{"formula": "SrSnGe", "sg": "P3m1", "xc": "r2SCAN+rVV10", "net magnetic moment μ [μB/atom]": 0.0}
{"formula": "Ga1 La8 O32 Ta6 Tc1", "sg": "P1, #1", "xc": "r2SCANh", "net magnetic moment μ [μB/atom]": 0.0}
{"formula": "Li-Ir-Pt-Zn compound LiIrPt3Zn3", "sg": "R-3m, #166", "xc": "DFT (r2SCAN)", "net magnetic moment μ [μB/atom]": 0.0}
{"formula": "aluminum chromium sulfide (AlCrS3)", "sg": "Cmc21, #36", "xc": "r2SCAN+rVV10", "net magnetic moment μ [μB/atom]": 0.6}